Computed values

Task: estimate the r²SCAN+rVV10 result for C12H12CuN12 (space group C2/c).
Answer: net magnetic moment 0.00 μB/atom

Task: estimate the r²SCAN result for La6PdAu2 (space group P2_1/c).
Answer: magnetisation 0.049 T and spin polarisation at Fermi level 3 %

Task: estimate the r²SCAN result for Ti2Nb4Mo3 (space group P-3m1).
Answer: electrons per atom (filled shells, Ti 3d) 2.8, band centre from the Fermi level (filled shells, Ti 3d) -1.38 eV, electrons per atom (filled shells, Nb 4d) 4.3, band centre from the Fermi level (filled shells, Nb 4d) -1.87 eV, electrons per atom (filled shells, Mo 4d) 5.3 and band centre from the Fermi level (filled shells, Mo 4d) -2.04 eV

Q: What does r²SCAN give for ScHfSn4 (space group Amm2)?
A: The absorption of a small sphere in water (400 to 700 nm) is 12 μm²/μm³ and the absorption of a small sphere in water (700 to 1350 nm) is 4.0 μm²/μm³.

Q: What does r²SCAN give for K3TeF7 (space group Cm)?
A: The calculated band gap is 4.83 eV.

Task: estimate the r²SCAN result for Sc6CuAl3 (space group P21/m).
Answer: magnetisation 0.064 T and spin polarisation at Fermi level 10 %

Task: estimate the r²SCAN result for Ta2Nb10RhAu3 (space group Pmmm).
Answer: nearest neighbours (Nb–Nb) 2.49 Å, nearest neighbours (Ta–Ta) 2.57 Å, nearest neighbours (Nb–Rh) 2.86 Å, nearest neighbours (Nb–Au) 2.90 Å and nearest neighbours (Ta–Au) 2.90 Å

Task: estimate the r²SCAN result for HfVFe4 (space group F-43m).
Answer: colour CIELAB (L*) 83, colour CIELAB (a*) -3, colour CIELAB (b*) 7 and colour CIELAB (C*) 8